Computed values

amorphous SiO2 film with Ru(0001) top and bottom electrodes and 1.1 × 10¹⁴ cm⁻² of extra oxygen, Ru atom (bonded to 11 Ru at 2.55 to 2.75 Å; 2.6 Å from the defect's centre; 2.1 Å into the electrode from the electrode's outer plane) at a Ru vacancy (4.2 Å into the electrode from the electrode's outer plane) in a stack
functional: LAK ΔSCF on r2SCAN geometries
remark: atoms' shifts narrowly missed their lab check; one small model of the interface
ΔBE (Ru 3d, Fermi-referenced solid minus vacuum-referenced RuO4 gas): -15.30 eV
ΔBE of Ru 3d (reference: mean line inside the electrode, defect absent): -0.08 eV